First-principles data

manganous carbonate (MnCO3) (P2/c), point defect V_Mn^{0}, 40-atom cell, from the pure elements by DFT-PBEsol (remark: not the ground state) => defect formation energy 1.68 eV
Co4Cu2NbTi3 (Amm2) by DFT-PBEsol => volume 13.0 Å³ per atom
As3Ga2In3P2 (Cm), point defect P_As^{0} (next to 3 Ga and 1 In), 30-atom cell by DFT-HSE06 => mean outward shift of the defect site's first shell of neighbours -0.064 Å, largest shift of a host atom 0.067 Å
pseudobrookite-type O5Sc2Ti(001) slab, 10.0 Å film by DFT-HSE06 => mean distance to the nearest neighbour 1.914 Å, distance between the film's outermost nuclei 8.063 Å, shortest distance between two atoms 1.731 Å
CoNiCuSi (F-43m), neutral Si-on-Ni antisite, 32-atom cell by DFT-PBEsol => density of states within about 0.4 eV of the Fermi level 0.641 states/eV per atom, spin polarisation near the Fermi level -3.80 %, net spin moment of the cell 1.847 μB, largest spin moment on one atom 0.274 μB
C2Ge5Si9 (Pmm2), point defect Ga_Ge (next to 1 C), 1 in 20 by vdW-DF-cx => density of states within about 0.4 eV of the Fermi level 0.083 states/eV per atom
Ag9In5 (P3m1), point defect Al_In (site 2 of 5), 20% Al by MS2 => density of states within about 0.4 eV of the Fermi level 0.317 states/eV per atom
Ti3InN (C2/m), Pb substituting for In, 1 in 6 by r2SCAN+SOC => density of states within about 0.4 eV of the Fermi level 0.628 states/eV per atom
AgLa5 (P4/mmm), point defect Zn_Ag, 1 in 4 by DFT-r2SCAN => substitution energy -0.11 eV
CaF2-type platinum dialuminide, point defect Cr_Al, 1 in 16 by MACE-MPA-0 (machine-learned potential) => substitution energy 2.15 eV
GeY(001) slab (I41/amd), 10.6 Å film by r2SCAN+rVV10 => work function 2.70 eV
Ca2I6Pb (P-31m), 2D sheet, 1 layer by vdW-DF3-opt1 => ionization potential 6.66 eV
Ag4AlGaY6 (I4/mmm) by optB88-vdW (remark: doubtful: it includes the strain energy of another functional's geometry) => energy of formation -0.44 eV per atom
ScRuCoP2 (I-4m2), (100) surface, 3.8 Å film by DFT-r2SCAN => surface energy 1.83 J/m²
GaIn9Sn2 (P4/mmm) by DFT-r2SCAN => density of states within about 0.4 eV of the Fermi level 0.462 states/eV per atom
FLaO4Te(110) slab (C2/m), 11.8 Å film by DFT-HSE06 => theoretical band gap 5.16 eV
Sr3Zn3Ga (P-1) by DFT-PBEsol => volume 26.8 Å³ per atom
Al4Ni3Rh (P4/mmm), point defect Pt_Rh, 1 in 4 by OFR2 (remark: doubtful: it includes the strain energy of another functional's geometry) => substitution energy 0.26 eV
Ba4Na4SeS3F4 (I4mm) by PET-MAD-S 1.6 (machine-learned potential) => energy of formation -2.67 eV per atom
Ag2Cu4Ni(100) slab (I4mm), 4.1 Å film by DFT-HSE06 => largest spin moment on one atom 1.036 μB
GeBi2Se4 (R-3m) by r2SCAN+rVV10 => energy of formation -0.35 eV per atom
As5In8N3 (I-4m2), point defect V_As^{0} (site 1 of 2), 32-atom cell by r2SCAN+D3(BJ)-ATM => density of states within about 0.4 eV of the Fermi level 0.157 states/eV per atom
Fe3Pt2Ni (C2/m) by HSE12s => theoretical band gap 0.00 eV
B5PAs3Sb (R3m), neutral Li interstitial, 40-atom cell, from the pure elements by DFT-r2SCAN => defect formation energy 1.33 eV
MoO5Sr2 (C2/m), point defect Y_Sr (6-fold site), 1 in 8 by DFT-HSE06 => lattice constant a 12.46 Å, lattice constant b 6.220 Å, lattice constant c 7.103 Å, mean distance from the doped site to its 6 nearest neighbours 2.355 Å, change in volume per atom -3.261 %
Al4As6GaIn (P3m1), point defect Al_As^{0} (site 2 of 6), 48-atom cell, from the pure elements by DFT-HSE06 (remark: doubtful: it includes the strain energy of another functional's geometry) => defect formation energy 3.99 eV
YRh2PdGa4 (R-3m), (11-20) surface, 6.3 Å film by DFT-PBEsol => theoretical band gap 0.00 eV
CrN3Ti2 (P-3m1), point defect V_Cr^{0}, 48-atom cell, from the pure elements by optPBE-vdW (remark: doubtful: it includes the strain energy of another functional's geometry) => defect formation energy 0.90 eV
Cs2K2Sb2Zn (R-3m), point defect Sb_Zn^{0}, 28-atom cell by DFT-PBEsol => net spin moment of the cell 1 μB, largest spin moment on one atom 0.177 μB
Ni3RhSe8 (P-3m1), 2D sheet, 1 layer by HSE06+D3(BJ) (remark: doubtful: it includes the strain energy of another functional's geometry) => energy of formation -0.19 eV per atom
Ge2Nb2Ta (P4/mbm) by BEEF-vdW => density of states within about 0.2 eV of the Fermi level 0.588 states/eV per atom
Ba2BiFeO6 (Fm-3m) by MACE-MPA-0 (machine-learned potential) (remark: not the ground state; without LO-TO splitting) => top optical phonon 614 cm⁻¹